* Ba2ScAlO5 (Imma): r²SCAN calculated band gap 3.72 eV
* In2Al2PAs3 (R3m): TASK calculated minimum direct band gap 1.956 eV